{"formula": "BN", "sg": "F-43m", "case": "interstitial Fe", "xc": "r2SCAN with HSE06 band edges", "remark": "a lower state may be missing; a further charge may be stable", "highest thermodynamically stable charge state [e]": 2, "lower limit of the stable charge states [e]": -1}
{"formula": "3C-silicon carbide", "sg": "#216", "case": "substitutional platinum on the carbon site", "xc": "DD-RSH-CAM", "highest thermodynamically stable charge state [e]": 2, "lower limit of the stable charge states [e]": 0.00}